First-principles data

| crystal | method | log₁₀(p/cm⁻³) | log₁₀ of the concentration of compensating charges in cm⁻³ | thermodynamic supersaturation [eV] |
|---|---|---|---|---|
| SnS with 10^19.95 sodium dopant atoms per cubic centimetre, synthesized at 700 °C with the anion share set to 1 | HSE (33% exact exchange) defect energies in mass action | 20.01 | 16.61 | -0.112 |